NaGeSbO5 (space group C2/c), S substituting for O (site 2 of 3), 1 in 20
functional: HSE06
energy of substitution: 3.1 eV

karrooite (magnesium dititanate) (space group Cmcm), S_O center (next to 1 Mg and 3 Ti), on 1 of 30 sublattice sites
functional: r2SCAN
energy of substitution: 4.8 eV

Sr₃Mg₂Cu₂As₄ (space group P3̄m1), Ca_Mg center, on 1 of 8 sublattice sites
functional: LDA
remark: doubtful: it includes the strain energy of another functional's geometry
energy of substitution: -0.2 eV

Rb₃LuF₆ (space group C2/m), Br_F center (3-fold site), on 1 of 18 sublattice sites
functional: r2SCAN+D3(BJ)-ATM
energy of substitution: 2.2 eV

PbTi3O7 (space group P21/m), Ge substituting for Pb, 1 in 4
functional: r2SCAN
energy of substitution: 0.8 eV

Fe₁₁Si₅ (space group Pm3̄m), Ru_Si center (site 3 of 3), on 1 of 10 sublattice sites
functional: SevenNet-l3i5 (machine-learned potential)
energy of substitution: 2.3 eV

potassium thiotellurite (space group P2₁/c), Se_Te center, on 1 of 4 sublattice sites
functional: PBEsol
energy of substitution: 0.5 eV

Ba₃ZrRu₂O₉ (space group P6₃/mmc), Sb_Ru center, on 1 of 4 sublattice sites
functional: r2SCAN
remark: doubtful
energy of substitution: -1.1 eV

Ti₂Co₃Al₃ (space group P4mm), Si_Al center (12-fold site), on 1 of 12 sublattice sites
functional: HSE06
energy of substitution: -0.3 eV

Ba₃PAs (space group Cmmm), Se_As center (4-fold site), on 1 of 6 sublattice sites
functional: HSE06
remark: doubtful
energy of substitution: -1.1 eV

Sc₆OsTe₂ (space group P6̄2m), Br_Te center, on 1 of 6 sublattice sites
functional: PBEsol
energy of substitution: 0.9 eV

Sc₂Ru₁₂P₇ (space group P6̄), Cl_P center (7-fold site), on 1 of 14 sublattice sites
functional: PBEsol
energy of substitution: 3.7 eV

In₆Se₅S (space group P3m1), Zn_In center (site 2 of 6), on 1 of 18 sublattice sites
functional: r2SCAN+D3(BJ)-ATM
energy of substitution: 0.9 eV

Mn₂₃C₆ (space group Fm3̄m), Ge_C center, on 1 of 6 sublattice sites
functional: MACE-MPA-0 (machine-learned potential)
energy of substitution: 2.4 eV

Co₅Si₃ (space group P6₃/mcm), Al_Co center (8-fold site), on 1 of 20 sublattice sites
functional: PET-OMat-S (machine-learned potential)
energy of substitution: 0.5 eV

Pt₂Si₃ (space group P6₃/mmc), Au_Pt center, on 1 of 16 sublattice sites
functional: HSE06
remark: doubtful: it includes the strain energy of another functional's geometry
energy of substitution: 2.2 eV